Crystal & Symmetry & Theory & Result \\
\hline
MnP$_{2}$S$_{6}$ & C2 & r2SCAN+rVV10 & C$_{44}$ 6.4 GPa; C$_{55}$ 8.4 GPa; C$_{66}$ 34.5 GPa; C$_{15}$ -0.4 GPa; C$_{25}$ -0.6 GPa; C$_{35}$ -0.1 GPa \\
BaPd$_{4}$B & Pnma & DFT-r2SCAN & n(Ba 5p) per atom summed over filled states 5.9; Ba 5p-band center vs. E$_{F}$ (occupied states) -13.38 eV; n(Pd 4d) per atom summed over filled states 9.3; Pd 4d-band center vs. E$_{F}$ (occupied states) -3.00 eV; n(B 2p) per atom summed over filled states 2.3; B 2p-band center vs. E$_{F}$ (occupied states) -4.47 eV \\
Ba$_{3}$Ac$_{2}$UAs$_{6}$ & C2/m & r2SCAN+rVV10 & energy separation between the two highest valence bands 0.07 eV \\
CaPd$_{6}$Bi & P4/mmm & DFT-r2SCAN & computed band gap including spin-orbit coupling 0.00 eV \\